Computed values

Zr7C2N5 (P-1), S atom occupying a N lattice site (site 1 of 3), 1 in 10 by SOGGA (remark: doubtful: it includes the strain energy of another functional's geometry) → substitution energy 1.93 eV
Nb3WC4(11-20) slab (R-3m), 7.8 Å film by HSE12 → D(E) averaged from about 0.2 eV below to about 0.2 eV above E_F 0.308 states/eV per atom
MgAl2O4 (Cmcm) by HISS → computed widest gap in the density of states around E_F 8.698 eV, computed electronic gap between occupied and empty levels 8.698 eV
LaScPt2Zn (I-4m2), (100) surface, 4.1 Å film by PET-OMAD-S (machine-learned potential) → surface formation energy 1.13 J/m^2
Ca3Ag3Ga (P-1), Cd substituting for Ga, 1 in 4 by DFT-r2SCAN → D(E) averaged from about 0.4 eV below to about 0.4 eV above E_F 0.544 states/eV per atom
InGa4As5 (I-4m2), Te atom occupying an As lattice site (site 2 of 3), 1 in 15 by DFT-PBEsol (remark: doubtful: it relaxed to a cell whose proportions differ from the given one's by over 8%) → computed electronic gap between occupied and empty levels 0.000 eV
La12Ag2AuZn6Al3 (C2/m) by DFT-r2SCAN → ρ_calc 6.517 g/cm^3, mean nearest-neighbour (NN) spacing 3.218 Å, length of lattice vector a 9.248 Å, cell parameter along the b axis 16.09 Å, lattice parameter c 9.250 Å, interaxial angle β in the conventional cell 109.1 degrees
MnCr2TaO8(100) slab (Cmmm), 9.5 Å film by DFT-PBEsol (remark: not the ground state) → work function φ 5.50 eV